1. mercury zinc sulfide HgZnS2 in R3m, (10-14) slab: r²SCAN+rVV10 surface energy γ 0.52 J/m²
2. zirconium nitride Zr4N in P2/m, (100) slab: r2SCAN meta-GGA surface energy γ 1.90 J/m²
3. Sn2GeSi in I-42d, (114) surface: r2SCAN meta-GGA (remark: may be polar) surface energy γ 0.97 J/m²
4. potassium barium copper telluride KBaCu2Te4 in I4mm, (105) slab: GGA-PBEsol (remark: perhaps lowered by a distortion) surface energy γ 0.35 J/m²